Crystal  Symmetry  Theory  Remark  Result
CaMnZnP2  P2/m  r2SCAN  -  bulk modulus 69 GPa
ordered ZrSb0.5P0.5  P63/mmc  r2SCAN  -  volume 21.3 Å³/atom
MgB50C2  P222  r2SCAN  -  net magnetic moment 0.00 μB/atom
NiPd3Cu4  Im-3m  r2SCAN  -  net magnetic moment 0.10 μB/atom
BaPbZr2O6  Pmc21  HSE06  -  calculated band gap 4.97 eV
BaIn2ZrSe6  R-3m  r2SCAN  -  net magnetic moment 0.00 μB/atom
IrTeF7  P21/c  r2SCAN+rVV10  -  density 5.60 g/cm³; energy above competing phases 46 meV/atom; cohesive energy 3.72 eV/atom
GeMo2O7  Cmmm  r2SCAN+rVV10  -  volume 12.4 Å³/atom
VAs2O4  P42/mbc  r2SCAN  -  shear modulus 29 GPa; Young's modulus 77 GPa
Ru2TaIn  Fm-3m  HSE06  -  calculated band gap 0.41 eV
SrV2O4Se2  P1  r2SCAN+U  -  largest atomic moment 1.40 μB; magnetisation 0.00 T; lead of parallel spins over the best other order -1 meV per magnetic atom
NaSnTe  P-3m1  optB86b-vdW  -  formation energy -0.43 eV/atom
CaF2-type PtGa2(110) surface  -  RPBE  on (110), next to Pt  barrier to splitting gaseous CH4 in RPBE 1.83 eV; transition-state energy for splitting CH4 in RPBE 1.83 eV
DyAlBr6  P312  r2SCAN+rVV10  4f levels left out  calculated band gap 3.73 eV
CoMoF7  Imma  r2SCAN+U+rVV10  -  net magnetic moment 0.00 μB/atom
W2OsC  R-3m  r2SCAN  -  formation energy 0.16 eV/atom